Calculated properties

Ag4Cu4Pt3Ru3 (P-1, no. 2) / HSE06 / enthalpy of formation: 0.1 eV per atom
Al2Pt5Y (I4/mmm, no. 139) / MACE-MPA-0 (machine-learned potential) / shear modulus (VRH average): 68.85 GPa / Young's modulus E in the Hill approximation: 183.6 GPa / C11: 267.5 GPa / C12: 138.7 GPa / C13: 146.8 GPa / C33: 249.1 GPa
Al3As2Sb (Pmn21), (100) surface, 12.4 Å film / HSE06 / computed direct band gap: 1.619 eV
O5Sc2Zn2 (P-3m1, no. 164) / optPBE-vdW / average electron effective mass: 0.48 m_e